Simulation summary

Compound  Symmetry  Case  Method  Remark  Result
Lu2IrAgBi2  R3m  Pt substituting for Ag, 1 in 4  DFT (PBE)  -  DOS within ~0.4 eV of E$_{F}$ 0.177 states/eV per atom
rhombohedral CoNiSi$_{4}$  R-3m, rhombohedral  Ge replacing Si (Ge$_{Si}$) (4-fold site), Ge doping level: 25%  DFT (PBEsol)  -  DOS within ~0.4 eV of E$_{F}$ 0.223 states/eV per atom
cubic HgReO$_{3}$  Pm-3m, cubic  -  DFT (PBE)  -  DOS within ~0.4 eV of E$_{F}$ 0.553 states/eV per atom; shear modulus (VRH average) 69.36 GPa; E$_{VRH}$ 187.8 GPa; elastic stiffness constant C$_{11}$ 323.8 GPa; elastic stiffness constant C$_{12}$ 158.6 GPa; elastic stiffness constant C$_{44}$ 61.69 GPa
trigonal SnGe$_{6}$Si  P3m1, trigonal  Sb replacing Sn (Sb$_{Sn}$), substitution level 1/4  GFN1-xTB (tight binding)  -  DOS within ~0.4 eV of E$_{F}$ 0.144 states/eV per atom
rhombohedral RuPtPd$_{4}$Bi$_{6}$  R-3, rhombohedral  -  LAK  -  DOS within ~0.4 eV of E$_{F}$ 0.514 states/eV per atom
NiIr3  Pm-3m  -  DFT (PBE)  -  DOS within ~0.4 eV of E$_{F}$ 1.418 states/eV per atom; spin polarization near E$_{F}$ -2.50 %; largest local spin magnetic moment μ$_{spin}$ 0.572 μ_B
rhombohedral HfZrC$_{2}$  R-3m, rhombohedral  Cl replacing C (Cl$_{C}$), substitution level 1/32  DFT (PBEsol)  doubtful: the k-mesh, or the interpolation on it, may be too coarse  DOS within ~0.4 eV of E$_{F}$ 0.177 states/eV per atom
tetragonal ZnMn$_{2}$Se$_{4}$  I4$_{1}$/amd, tetragonal  neutral vacant Zn site (Va$_{Zn}$), supercell of 28 atoms  DFT (PBE)  -  DOS within ~0.4 eV of E$_{F}$ 0.443 states/eV per atom; spin polarization near E$_{F}$ 58.94 %; M$_{tot}$ per cell 29.89 μ_B; largest local spin magnetic moment μ$_{spin}$ 3.706 μ_B
VNbC2  C2/m  -  DFT (PBEsol)  -  DOS within ~0.4 eV of E$_{F}$ 0.458 states/eV per atom
rocksalt scandium arsenide  -  neutral vacant Sc site (Va$_{Sc}$), supercell of 32 atoms  r2SCAN meta-GGA  -  DOS within ~0.4 eV of E$_{F}$ 0.219 states/eV per atom
orthorhombic Ir$_{5}$CoAl$_{6}$  Cmmm, orthorhombic  -  DFT (PBE)  -  DOS within ~0.4 eV of E$_{F}$ 0.255 states/eV per atom; spin polarization near E$_{F}$ 25.60 %; largest local spin magnetic moment μ$_{spin}$ 0.647 μ_B
hexagonal La$_{2}$Sn  P6$_{3}$/mmc, hexagonal  -  DFT (PBE)  doubtful  DOS within ~0.4 eV of E$_{F}$ 1.391 states/eV per atom
WMoGeSi3  P4mm  neutral W-on-Ge antisite, 24-atom cell  DFT (PBEsol)  -  DOS within ~0.4 eV of E$_{F}$ 0.314 states/eV per atom
monoclinic TiMoN$_{2}$  C2/m, monoclinic  neutral vacant Mo site (Va$_{Mo}$) (site 3 of 3), supercell of 32 atoms  DFT (PBEsol)  -  DOS within ~0.4 eV of E$_{F}$ 0.429 states/eV per atom
trigonal Si$_{4}$Ge$_{3}$Sn  P3m1, trigonal  -  DFT (PBEsol)  -  DOS within ~0.4 eV of E$_{F}$ 0.106 states/eV per atom
monoclinic GeSi$_{9}$C$_{4}$  Cm, monoclinic  -  DFT-LDA  -  DOS within ~0.4 eV of E$_{F}$ 0.102 states/eV per atom
NiAs-type nickel bismuthide  -  Sb replacing Bi (Sb$_{Bi}$), Sb doping level: 25%  rev-vdW-DF2  -  DOS within ~0.4 eV of E$_{F}$ 0.621 states/eV per atom
monoclinic HfTiIr$_{2}$Si$_{4}$  Pm, monoclinic  Co replacing Ir (Co$_{Ir}$) (site 1 of 2), substitution level 1/8  DFT (PBEsol)  -  DOS within ~0.4 eV of E$_{F}$ 0.532 states/eV per atom
hexagonal Zr$_{3}$Cu$_{4}$Pb$_{2}$  P-62m, hexagonal  -  DFT (PBEsol)  -  DOS within ~0.4 eV of E$_{F}$ 0.430 states/eV per atom
tetragonal Hf$_{2}$CN  P4/mmm, tetragonal  -  optB88-vdW  -  DOS within ~0.4 eV of E$_{F}$ 0.226 states/eV per atom; energy of mixing ΔE$_{mix}$ (reference states: HfN and HfC, both in space group Fm-3m) -64.17 meV per atom
hexagonal cobalt aluminide (CoAl)  P6$_{3}$/mmc, hexagonal  (10-10) facet, film thickness 7.0 Å  DFT (PBE)  doubtful: the cells may differ in a second way, such as a distortion that only some of them made, so their differences needn't come from the stated change  DOS within ~0.4 eV of E$_{F}$ 0.930 states/eV per atom; spin polarization near E$_{F}$ -24.07 %; largest local spin magnetic moment μ$_{spin}$ 0.674 μ_B
orthorhombic W$_{3}$MoSi$_{8}$  Immm, orthorhombic  -  DFT (PBE)  -  DOS within ~0.4 eV of E$_{F}$ 0.131 states/eV per atom
orthorhombic TaNbP$_{2}$  Imm2, orthorhombic  neutral Nb on the Ta site (Nb$_{Ta}$), supercell of 32 atoms  r2SCAN meta-GGA  -  DOS within ~0.4 eV of E$_{F}$ 0.244 states/eV per atom
rhombohedral Ge$_{4}$Si$_{3}$C  R3m, rhombohedral  Al replacing Si (Al$_{Si}$) (site 1 of 3), substitution level 1/12  GFN1-xTB (tight binding)  -  DOS within ~0.4 eV of E$_{F}$ 0.230 states/eV per atom